compound & system & theory & remark & result \\
\hline
borophosphosilicate glass (BPSG) with 3 B and 2 P atoms per 14 Si atoms (Si₂₈B₆P₄O₇₅ cell) & reaction P=O + NH3 → P(NH2)-OH of one molecule with one P=O bond, lowest found in a search over such bonds & r2SCAN on r2SCAN+rVV10 geometries & the same calculation in r2SCAN+rVV10 missed its lab check on reaction energies; the glass is a bond-switching model & reaction energy (from the free gas and the empty glass, negative if favourable) -0.02 eV \\
conversion of one adsorbed N₂H₄ to 2 adsorbed NH₂ species on the rhodium (111) surface precovered by NH at an areal density of 7.9 per nm² & 1.01 nm² cell & rev-vdW-DF2 & not checked against measurements; the layer rearranges into a higher form than its reference, and a lower one may exist & reaction energy (each species adsorbed separately) -0.29 eV \\
Ge(100)-2×1:H, with a single H on every dimer atom & reaction GeH4 → GeH3* + H*, 1.28 nm² cell & HSE06-D3(BJ)//r2SCAN+rVV10 with a ωB97M-V cluster correction & not checked against measurements & reaction energy (from the separated reactants to the adsorbed products) -0.36 eV \\
ligand dissociation over Si-terminated NiSi₂(111) (*Ni(CH₃N(CH₃)CH₂CHN(CH₃)CH₃) → *Ni + *CH₃N(CH₃)CH₂CHN(CH₃)CH₃) & - & RPBE//rev-vdW-DF2 & this method puts whole depositions too far uphill & reaction energy (each species adsorbed separately) 0.02 eV \\
the reaction CH2C(CH)O* + O* → CHC(CH)O* + OH* on Ru(10-15) & - & r2SCAN+rVV10//rev-vdW-DF2 & not checked against measurements & reaction energy (each species adsorbed separately) 0.43 eV \\
reaction H2* + F* → HF* + H* on Si/Ti-terminated C54-TiSi2(131) (axes a < b < c) & - & r2SCAN+rVV10//rev-vdW-DF2 & not checked against measurements & reaction energy (each species adsorbed separately) 1.34 eV \\
step in which adsorbed TaI₅ and adsorbed AlH₂ react to give adsorbed TaI₄ and adsorbed AlH₂I on Al-terminated Al₃Ta(110) & - & RPBE//rev-vdW-DF2 & this method puts whole depositions too far uphill & reaction energy (each species adsorbed separately) -1.76 eV \\
hydroxylated MgO(111), with 13.1 bridging OH per nm² & reaction OH* + EtSH → SEt* + H2O (surface group's replacement), 0.91 nm² cell & rev-vdW-DF2//r2SCAN+rVV10 & not checked against measurements; the product isn't quite the equation's & reaction energy (from the separated reactants to the separated products) 0.76 eV \\
aluminum–ligand bond scission Al(N(CH₃)₂)(CH₃)₂* → Al(CH₃)₂* + N(CH₃)₂* on Al/Sc-terminated Al₃Sc(111) & - & RPBE//rev-vdW-DF2 & this method puts whole depositions too far uphill & reaction energy (each species adsorbed separately) 0.11 eV \\
amorphous SiO2 with 4.1 OH per nm² & reaction O-[C3H9Si]* + TaCl5 → O-TaCl4* + [C3H9Si]Cl at a full inhibitor layer of (dimethylamino)trimethylsilane (bound by SiMe3(NMe2) + H* → SiC3H9* + C2H7N; 2.8 per nm²), 1.45 nm² cell & HSE06-D3(BJ)//r2SCAN+rVV10 & not checked against measurements; one patch of a glass that a learned potential made; the slab has a lower form & reaction energy (from the separated reactants to the adsorbed products) -0.26 eV; reaction energy (from the separated reactants to the separated products) -0.63 eV \\
ring-opening step cyclo[C(CC)CCCHCHCH]* -> CCHCHCHC(C)CC* on the Mo(321) surface & - & RPBE//rev-vdW-DF2 & not checked against measurements & reaction energy (each species adsorbed separately) 0.22 eV \\
H-covered Si(001)-(2×1) whose reaction site has one C atom directly underneath & reaction H* + H* → H2(g) (recombinative desorption) at neighbouring atoms of two dimers in one row (Si-H and Si-H), 2.36 nm² cell & HSE06-D3(BJ)//r2SCAN+rVV10 & not checked against measurements & reaction energy (to the separated products) 2.42 eV; reaction energy (to the adsorbed products, before desorption) 2.33 eV; desorption energy of the gaseous product 0.08 eV \\
surface reaction CO(a) → C(a) + O(a) on the Co(0001) facet & - & rev-vdW-DF2 & not checked against measurements & reaction energy (each species adsorbed separately) 0.54 eV \\
Si₀.₅Ge₀.₅(100)(2×1) with one F per dimer atom & etch step (*Ge)GeF3 + H(g) → *Ge• + GeHF3(g) (H• breaking the last Ge-Ge back bond; once the site has reacted with 2 F2), 1.22 nm² cell & HSE06-D3(BJ)//r2SCAN+rVV10 & not checked against measurements; one random arrangement of the alloy & reaction energy (from the separated reactants to the separated products) -1.29 eV \\
the reaction WO(OH)* → WO2* + H* on W(110) & - & RPBE//rev-vdW-DF2 & this method puts whole depositions too far uphill & reaction energy (each species adsorbed separately) -0.73 eV \\
hydroxylated monoclinic ZrO2(-111), with 4.5 bridging OH per nm² & reaction Mo(C6H6)2 → Mo(C6H6)* + C6H6, 1.33 nm² cell & HSE06-D3(BJ)//r2SCAN+rVV10 & not checked against measurements; a structure isn't fully relaxed & reaction energy (from the separated reactants to the separated products) -0.38 eV \\